formula & space group & case & functional & distance between the Ta-Al neighbours that the load stretches most (at 0% tensile strain) [Å] & distance between the Ta-Al neighbours that the load stretches most (at 1% tensile strain) [Å] & distance between the Ta-Al neighbours that the load stretches most (at 2.5% tensile strain) [Å] & distance between the Ta-Al neighbours that the load stretches most (at 5% tensile strain) [Å] & distance between the Ta-Al neighbours that the load stretches most (at 7.5% tensile strain) [Å] & distance between the Ta-Al neighbours that the load stretches most (at 10% tensile strain) [Å] \\
\hline
Al3Ta & I4/mmm, tetragonal & D0₂₂ type, tensile loading along [100] superimposed on 8 GPa hydrostatic pressure held fixed, remaining stresses relaxed, stress and strain referred to the pressurized reference state & r2SCAN & 2.812 & 2.823 & 2.841 & 2.871 & 2.905 & 2.939 \\